DFT results

a-InGaZnO₄ (cooling rate 3 K/ps), O atom (bonded to 1 Ga and 3 Zn; to 1 Ga and 2 Zn without the defect; 3.75 Å from the defect) at an O vacancy (charge +2; the missing O was bonded to 1 In, 1 Ga and 1 Zn; nearest metals Zn at 2.2 Å, Ga at 2.5 Å, In at 2.7 Å, Ga at 3.2 Å and In at 3.4 Å)
functional: HSE06 on r2SCAN geometries
remark: such values missed their lab check; a learned potential made the glass
quadrupole coupling C_Q of ¹⁷O: 4.56 MHz

a-InGaZnO (In:Ga:Zn = 3:1:1), O atom (bonded to 2 In, 1 Ga and 1 Zn; 2.83 Å from the defect) at an O vacancy holding one H (charge +1; as H on metal; the missing O was bonded to 3 In; nearest metals In at 2.1 Å, In at 2.1 Å, In at 2.1 Å, Ga at 3.5 Å and In at 3.8 Å)
functional: DFT (r2SCAN)
remark: such values missed their lab check; a learned potential made the glass
quadrupole coupling C_Q of ¹⁷O: 2.50 MHz
field-gradient asymmetry η: 0.37

amorphous In-Ga-Zn oxide (In:Ga:Zn = 4:2:3), O atom (bonded to 1 In and 2 Zn; to 2 In and 2 Zn without the defect; 2.80 Å from the defect) at an O vacancy holding one H (charge -1; as H on metal; the missing O was bonded to 1 In, 1 Ga and 1 Zn; nearest metals Zn at 1.8 Å, In at 1.8 Å, In at 2.8 Å, In at 2.9 Å and Ga at 3.1 Å)
functional: DFT (r2SCAN)
remark: such values missed their lab check; a learned potential made the glass; metals trap two of the electrons, and in HSE06 such forms are almost never as stable as charge +1
quadrupole coupling C_Q of ¹⁷O: -2.41 MHz
field-gradient asymmetry η: 0.79